First-principles data

Ba8BO15 (Cm) was studied in mBEEF, where its maximum local spin moment equals 0.177 μ_B.
Within HISS, a MgLa2IrO6(010) slab (P21/c, #14) (11.2 Å film) is found to have a maximum local spin moment of 0.602 μ_B.
Ru substituting for Ge in ZnGeO3 (Pnma) (1 in 8) was studied in HSE06 (remark: doubtful: two programs disagree under PBEsol), where its maximum local spin moment equals 1.308 μ_B.
The (11-20) surface of KCrOsO6 (P312) (5.1 Å film) was studied in PBEsol (remark: not the ground state), where its maximum local spin moment equals 0.798 μ_B.
a La2FeAlO6(100) slab (I4/m, #87) (5.4 Å film) was studied in r2SCAN+rVV10 (remark: not the ground state; doubtful: the result may have an error that comes from the set-up or the analysis), where its maximum local spin moment equals 3.833 μ_B.
a Cs4RhO4(100) slab (I4/m, #87) (4.3 Å film) was studied in r2SCAN (remark: not the ground state), where its maximum local spin moment equals 1.442 μ_B.
Within SCAN+rVV10, orthorhombic CuGeO3 (remark: not the ground state) is found to have a maximum local spin moment of 0.708 μ_B.
Within GAM, the (100) surface of MnAuO3 (P21/m) (17.8 Å film) (remark: not the ground state) is found to have a maximum local spin moment of 3.778 μ_B.
Within PBEsol, a K2TiF5(100) slab (Immm, #71) (8.0 Å film) is found to have a maximum local spin moment of 0.808 μ_B.
Within HISS, Cr4AgZnSe8 (I-4m2, #119) is found to have a maximum local spin moment of 3.188 μ_B.
Within HSE06, a FeGaAl(100) slab (I4mm, #107) (12.1 Å film) is found to have a maximum local spin moment of 3.134 μ_B.
Within PBEsol, H4CuBO4Cl (P4/n, #85) is found to have a maximum local spin moment of 0.672 μ_B.
A Ru-on-Al substitution (Ru_Al) in rhombohedral LaAlO3 (R-3c, #167) (1 in 8) was studied in r2SCAN+D3(BJ)-ATM (remark: doubtful: the run may have ended in a false, metastable or unconverged electronic or spin state), where its maximum local spin moment equals 0.648 μ_B.
Within HSE06, a Se-on-In substitution (Se_In) in InNbO4 (P2/c, #13) (1 in 4) (remark: doubtful: the result may have an error that comes from the set-up or the analysis) is found to have a maximum local spin moment of 0.250 μ_B.
Within AM05, SrCrMn2F8 (Cmmm, #65) (remark: not the ground state) is found to have a maximum local spin moment of 4.631 μ_B.
Within HISS, Nb3NiSe6 (P6322, #182) (remark: not the ground state) is found to have a maximum local spin moment of 1.498 μ_B.
Within HSE06, a Re-on-Mg substitution (Re_Mg) in beta-NaFeO2-type MgSiN2 (25% Re) (remark: doubtful: two programs disagree under PBEsol) is found to have a maximum local spin moment of 0.474 μ_B.
Within HSE06, a Cs2IrFCl5(100) slab (I4mm, #107) (14.2 Å film) is found to have a maximum local spin moment of 0.590 μ_B.
Within r2SCAN, Ce substituting for Gd in GdCuO2 (P63/mmc) (1 in 8) is found to have a maximum local spin moment of 6.741 μ_B.
As substituting for O (5-fold site) in Cs3ReO4 (Imm2) (25% As) was studied in HSEsol (remark: doubtful: differences from other cells or methods may come from unequal k-meshes, smearings or other settings), where its maximum local spin moment equals 0.416 μ_B.
Within PBE0, ordered K0.5Rb0.5UO3 (Fm-3m, #225) is found to have a maximum local spin moment of 1.068 μ_B.
Within r2SCAN+rVV10, KAgRuCl6 (P312) is found to have a maximum local spin moment of 1.269 μ_B.
Rb11SrK4Zn8Ge8 (Cm, #8) was studied in r2SCAN (remark: doubtful), where its maximum local spin moment equals 0.016 μ_B.
a wolframite-type FeMoO4(110) slab (P2/c, #13) (3.6 Å film) was studied in HSE06, where its maximum local spin moment equals 3.344 μ_B.